Mo2Se3Te (P3m1), (0001) biaxial strain, ε = +1.5%; PBE+D3(BJ); lattice constant a 3.381 Å; lattice constant c 12.89 Å; density 7.242 g/cm³; mean distance to the nearest neighbour 2.571 Å; shortest distance from Mo to its first shell of neighbours 2.537 Å; longest distance from Mo to its first shell of neighbours 2.709 Å
CsGeI2Br (Pmmm), +2% uniaxial strain parallel to [100]; PBE; lattice constant a 4.567 Å; lattice constant b 5.519 Å; lattice constant c 8.162 Å; density 4.352 g/cm³; mean distance to the nearest neighbour 3.155 Å; shortest distance from Br to its first shell of neighbours 2.760 Å
In2Al5AsSb4P2 (Cm), +0.5% uniaxial strain parallel to [100]; PBEsol; lattice constant a 18.48 Å; lattice constant b 4.221 Å; lattice constant c 10.38 Å; density 4.376 g/cm³; mean distance to the nearest neighbour 2.525 Å; shortest distance from P to its first shell of neighbours 2.397 Å
Sn3Se2S4 (P-1); r2SCAN+D3(BJ); lattice constant a 6.431 Å; lattice constant b 6.431 Å; lattice constant c 7.089 Å; density 4.912 g/cm³; mean distance to the nearest neighbour 2.594 Å